Computed values

r2SCAN run on intermetallic Y4Ir3Au in P4/mmm, no. 123, at 1.5 GPa finished: volume change = -1.183 %
HSE06 run on cesium gold selenide CsAuSe2 in P4/mbm, no. 127, at 1.5 GPa finished: volume change = -6.770 %
PBEsol run on intermetallic Co9ZnGa2 in P4/mmm, no. 123, at 4 GPa finished: volume change = -1.817 %
r2SCAN run on intermetallic NiCu4 in P4_2/m, no. 84, at 12 GPa finished: volume change = -5.737 %